DFT results

LuSc₅IrO₁₂ in #1 by PBEsol (remark: doubtful: the gap is so narrow that the bands may be inverted) → orientationally averaged effective hole mass (harmonic average) 2.451 m_0
KBaHgSb in #216 by r2SCAN → orientationally averaged effective hole mass (harmonic average) 0.417 m_0
MgAg₂SiTe₄ in #121 by optB88-vdW → orientationally averaged effective hole mass (harmonic average) 0.177 m_0
Na₂PdCl₆ in #148 by PBEsol → orientationally averaged effective hole mass (harmonic average) 4.282 m_0
ZnRe2O8 in P-3m1 by LDA (remark: doubtful) → orientationally averaged effective hole mass (harmonic average) 2.301 m_0
ZrSnS₄ in #12, sheet, 2-layer stack by rVV10 → orientationally averaged effective hole mass (harmonic average) 0.395 m_0
Cs2K2Mg4Sb3As in I4mm by mBJ → orientationally averaged effective hole mass (harmonic average) 0.662 m_0
AgGaP2Se6 in C2 by mTASK → orientationally averaged effective hole mass (harmonic average) 0.749 m_0, median energy of optical transitions 5.995 eV
Li₂RaSiS₄ in #121 by PBEsol → orientationally averaged effective hole mass (harmonic average) 0.988 m_0, shear modulus (VRH average) 20.74 GPa, Young's modulus E in the Hill approximation 53.80 GPa, elastic stiffness constant C11 74.21 GPa, elastic stiffness constant C12 36.93 GPa
RuOs₂P₁₂ in #2 by r2SCAN (remark: doubtful) → orientationally averaged effective hole mass (harmonic average) 0.563 m_0
GaAlSe₃ in #161 by PBEsol (remark: doubtful: the gap is so narrow that the bands may be inverted) → orientationally averaged effective hole mass (harmonic average) 0.453 m_0
InSbS in Cm by r²SCAN+D3(BJ) → orientationally averaged effective hole mass (harmonic average) 0.498 m_0
CaMg3F8 in Pm-3m by LDA → orientationally averaged effective hole mass (harmonic average) 1.848 m_0
Fr₃OI in #194 by r2SCAN (remark: doubtful) → orientationally averaged effective hole mass (harmonic average) 2.408 m_0
NaTeAsO₅ in #2 by r2SCAN (remark: doubtful) → orientationally averaged effective hole mass (harmonic average) 1.869 m_0
Ba₄N₂HBr in #166 by r2SCAN → orientationally averaged effective hole mass (harmonic average) 1.467 m_0
CsIBrF in I4/mmm by r²SCAN+rVV10 (remark: doubtful) → orientationally averaged effective hole mass (harmonic average) 1.606 m_0
Sr₄Zn₃HgO₈ in #166 by r2SCAN → orientationally averaged effective hole mass (harmonic average) 1.354 m_0, SrZnO₂–SrHgO₂ mixing energy (R3̄m endmembers as reference) 7.159 meV atom⁻¹
InGa₂Al₂N₅ in #107 by r2SCAN → orientationally averaged effective hole mass (harmonic average) 0.502 m_0
Bi6Se4S2Te3 in Cm by r²SCAN+D3(BJ) → orientationally averaged effective hole mass (harmonic average) 0.388 m_0, Bi₂Se₂Te–Bi₂S₂Te mixing energy (R3m endmembers as reference) 3.725 meV atom⁻¹
BaScCuSe3 in Cmcm by PBEsol → orientationally averaged effective hole mass (harmonic average) 0.378 m_0
ordered Ga₀.₅Al₀.₅Sb in #122 by BLYP → orientationally averaged effective hole mass (harmonic average) 0.097 m_0
InAl₂GaP₃As in #6 by PBEsol+D3(BJ) → orientationally averaged effective hole mass (harmonic average) 0.286 m_0
BeAg₂SnTeS₃ in #1 by r2SCAN → orientationally averaged effective hole mass (harmonic average) 0.330 m_0, BeAg₂SnS₄–BeAg₂SnTe₄ mixing energy (I4̄ endmembers as reference) 21.73 meV atom⁻¹
HfZrS₃Se in #12, sheet, 3-layer stack by rVV10 → orientationally averaged effective hole mass (harmonic average) 0.236 m_0
C₁₄N₂H₆SeS in #1 by r²SCAN+rVV10 (remark: doubtful) → orientationally averaged effective hole mass (harmonic average) 0.490 m_0
SrPbHf₂O₆ in #8 by r2SCAN → orientationally averaged effective hole mass (harmonic average) 1.685 m_0, PbHfO₃–SrHfO₃ mixing energy (Ima2 endmembers as reference) 6.249 meV atom⁻¹
HfSn₂S₅Se in #8 by r²SCAN+rVV10 (remark: doubtful) → orientationally averaged effective hole mass (harmonic average) 0.557 m_0
HfSeHBr in #160, sheet, 1-layer slab by rVV10 → orientationally averaged effective hole mass (harmonic average) 0.561 m_0
SrPtTeO₆ in #149 by r²SCAN+rVV10 → orientationally averaged effective hole mass (harmonic average) 3.242 m_0
Sb₂SSeI₂ in #6, sheet, 2-layer stack by r²SCAN+D3(BJ) → orientationally averaged effective hole mass (harmonic average) 0.964 m_0
K2H2SSe in P-1 by r2SCAN → orientationally averaged effective hole mass (harmonic average) 1.033 m_0, median energy of optical transitions 8.335 eV